Calculated properties

crystal; theory; transition-state Si–Si bond length for the bond being broken [angstrom]; magnitude of the imaginary frequency at the transition state in the rigid-slab approximation [1/cm]; q_ads(TS), net Bader charge [e]; ΔZPE‡ (forward) [eV]
SiCl2SiCl3* → SiCl3* + SiCl2* on Si-terminated TaSi2(10-12); rev-vdW-DF2; 2.54; 56; -0.70; -0.03
surface reaction Si3H8_ads → SiH3SiH2_ads + SiH3_ads on NiSi2(111), Si termination; rev-vdW-DF2; 2.62; 162; 0.02; -0.05